{"formula": "MnFrF₃", "sg": "Pm3̄m, #221", "case": "neutral missing Fr atom, periodic cell with 30 atoms", "xc": "DFT (PBEsol)", "mean outward relaxation of the nearest neighbours around the defect [angstrom]": -0.014, "displacement d_max of the most displaced host atom [angstrom]": 0.182}
{"formula": "Pt₂W", "sg": "Cmcm, #63", "xc": "r2SCAN+SOC", "calculated band-gap energy [eV]": 0.0}
{"formula": "Sn₆AuNi(101̄0) slab", "sg": "R3̄, #148", "case": "3.7 Å thick layer", "xc": "hybrid DFT (HSE06)", "remark": "doubtful: it includes the strain energy of another functional's geometry", "E_surf [J/m^2]": 0.5}
{"formula": "tolovkite (IrSbS)", "sg": "P2₁3, #198", "case": "F substituting for S, 1 of 8 replaced", "xc": "DSH", "calculated electronic gap between occupied and empty levels [eV]": 0.000}
{"formula": "RuZr₂Ge₂", "sg": "P4/mbm, #127", "case": "neutral antisite Zr on the Ru sublattice, periodic cell with 30 atoms", "xc": "DFT (r2SCAN)", "electronic density of states near the Fermi level (within about 0.4 eV) [states/eV per atom]": 0.488}
{"formula": "Ni₃Sr₂(101̄0) slab", "sg": "P3̄m1, #164", "case": "10.5 Å thick layer", "xc": "vdW-DF-cx", "remark": "doubtful: it includes the strain energy of another functional's geometry", "E_surf [J/m^2]": 1.2}
{"formula": "SnGe", "sg": "P-6m2", "case": "neutral Sn-on-Ge antisite (site 1 of 3), 36-atom cell, Ge-rich", "xc": "SevenNet-l3i5 (machine-learned potential)", "formation enthalpy [eV]": 0.1}
{"formula": "orthorhombic CaZrO3", "sg": "Pnma", "case": "(001) surface, 11.1 Å film", "xc": "hybrid DFT (HSE06)", "mean NN distance [angstrom]": 2.085, "slab thickness d between the centres of the outermost atoms [angstrom]": 10.03, "minimum distance between any two atoms [angstrom]": 1.927}
{"formula": "Zn₄PtY₅(110) slab", "sg": "P4/mmm, #123", "case": "10.0 Å thick layer", "xc": "hybrid DFT (HSE06)", "calculated band-gap energy [eV]": 0.0}
{"formula": "Mo3Cr", "sg": "Pm-3n", "case": "Mn substituting for Cr, 1 in 8", "xc": "DFT (PBEsol)", "energy of substitution [eV]": -0.2}
{"formula": "Mo3B2", "sg": "P4/mbm", "xc": "vdW-DF3-opt1", "electronic density of states near the Fermi level (within about 0.4 eV) [states/eV per atom]": 0.532}
{"formula": "In₃SbTe₂ (indium antimony telluride)", "sg": "C2/m, #12", "case": "Se substituting for Te, 1 of 10 replaced", "xc": "DFT (r2SCAN)", "electronic density of states near the Fermi level (within about 0.4 eV) [states/eV per atom]": 0.279}